Compound; Case; Theory; Remark; Result
InGaZnO4 (amorphous, bare surface); Ga atom (bonded to 2 C, and to O of the surface) of intact adsorbed GaEt3, adsorption density 0.86 nm⁻²; PBEsol ΔSCF on r2SCAN+rVV10 geometries; "not checked against measurements; one small patch, and a learned potential made the glass; partly dissociated, with a bond stretched by over 18%; at best metastable, as a reacted form is lower"; core-level Ga 2p3/2 binding-energy shift (relative to Ga bonded to 3 C in gaseous GaEt3) 0.10 eV
bare GaN(10-10); "surface Ga atom (bonded to 3 N, and to Br of the adsorbate; 0.1 Å above the adsorbate-free surface's top heavy atom) beside reacted HBr (split into Br (on Ga) and H (on N)), coverage 1.01 per nm²"; r2SCAN ΔSCF on r2SCAN+rVV10 geometries; "its lab check passed, but had no case like this; other products may be lower"; "Ga 2p3/2 CLS relative to the substrate component 0.59 eV; Ga 2p3/2 core-level shift excluding final-state screening, relative to the same line of the substrate 0.38 eV; final-state relaxation term in BE(Ga 2p3/2) − BE(substrate Ga 2p3/2) 0.21 eV"